DFT results

We ran PBEsol+D3 on Cd2SeTe (space group Pmn21) and found that its formation energy from the elements is -0.38 eV/atom.

When Ga2PAs (space group Pmn21) is calculated with DFT-LDA, the formation energy from the elements is -0.34 eV/atom.

When HfFeB (space group P-62m) is calculated with DFT (PBEsol), the formation energy from the elements is -0.67 eV/atom.

We ran DFT-LDA on Ga4TeSe2S (space group P3m1) (P3m1 order with 12% unlike pairs) (remark: doubtful: it includes the strain energy of another functional's geometry) and found that its formation energy from the elements is -0.51 eV/atom.

When InAl2BN4 (space group Cm) is calculated with optB88-vdW (remark: doubtful: it includes the strain energy of another functional's geometry), the formation energy from the elements is -0.58 eV/atom.

When WReS2Se2 (space group P3m1) is calculated with PBE+D3(BJ), the formation energy from the elements is -0.49 eV/atom.

Measurements on TiO2 (rutile, P42/mnm) find a formation enthalpy of -944 kJ/mol (298 K). When titanium dioxide (space group Pnma) is calculated with r2SCAN meta-GGA, the formation energy from the elements is -3.26 eV/atom.

We ran PBEsol+D3(BJ) on In5P3As2 (space group I-4m2) and found that its formation energy from the elements is -0.14 eV/atom.